Computed values

Formula, Space group, Case, Theory, Smallest indium–phosphorus separation at maximum stress between atoms that were neighbours at zero strain [angstrom], d_max(In–P) at peak stress over pairs that are neighbors at zero strain [angstrom]
indium(III) phosphide, No. 216, fully relaxed (001)[110] shear deformation, r2SCAN meta-GGA, 2.48, 2.79